DFT results

r2SCAN+rVV10 gives MoCl5 adsorbed on a full inhibitor layer of pinacolborane (bound by HBpin → BC6H12O2* + ½ H2; 2.7 per nm²), less one molecule per cell, on bare W(110) (1.48 nm² cell) a shortest distance from the molecule's Cl to the surface's W of 2.43 Å, a shortest distance from the molecule's Mo to the surface's W of 2.53 Å, a height of the precursor's Mo above the undisturbed layer's top heavy atom of -3.2 Å and a net Bader charge of the adsorbed molecule of -2.05 e.
ωB97M-V//r2SCAN+rVV10 predicts that the reaction C4H11O3Si* + H2O → Si(nBu)(OH)3 + OH* at a full inhibitor layer of butyltrihydroxysilane (bound by Si(nBu)(OH)3 + OH* → SiC4H11O3* + H2O; 4.2 per nm²) on amorphous HfO2 with 6.7 OH per nm² (1.19 nm² cell) (remark: r2SCAN+rVV10 missed its lab check on layers' densities and losses; a higher saddle may lie on the way; a lower path may exist; one patch of a glass that a learned potential made; the reference surface relaxed to a lower form) has an activation barrier (from the adsorbed state) of 1.16 eV and a transition-state energy (relative to the separated reactants) of 0.31 eV.
transition-state theory on r2SCAN+rVV10 gives (cyclopentadienyl)tris(dimethylamido)hafnium adsorbed on TiN(111), with a full layer of NH in the places of the next N (0.93 nm² cell, gas at 10 Pa) (remark: not checked against measurements) a log10 of the equilibrium fractional coverage by the intact molecule, ignoring reactions (250 °C) of -7.1.
rev-vdW-DF2//r2SCAN+rVV10 gives the reaction [C6H5N]H* + Ru(acac)3 → [C6H5N]Ru(acac)2* + Hacac (Ru(acac)3 = tris(acetylacetonato)ruthenium) at a full inhibitor layer of aniline (bound by aniline → C6H6N* + ½ H2; 1.9 per nm²) on bare Ru(0001) (1.57 nm² cell) (remark: not checked against measurements) a reaction energy (from the separated reactants to the adsorbed products) of -0.56 eV and a reaction energy (from the separated reactants to the separated products) of -0.68 eV.
ωB97M-V//r2SCAN+rVV10 gives the reaction Mo(PhEt)(PhEt·H)* + H2 → MoH(PhEt)(PhEt·H)* + H* (with that H on an atom that held the fragment, and then MoC16H22 leaves to the gas) on amorphous SiO₂ (4.1 OH per nm²) after chemisorption of Mo(PhEt)2 as O-Mo(PhEt)(PhEt·H)* at O-H* sites, with no ligand released (simulation cell cross-section 1.45 nm²) (remark: not checked against measurements; one patch of a glass that a learned potential made; the precursor's own reaction is doubtful; the slab has a lower form) a reaction energy (from the separated reactants to the adsorbed products) of -0.09 eV, a reaction energy (from the separated reactants to the separated products) of 1.35 eV and a desorption energy of the gaseous product of 1.45 eV.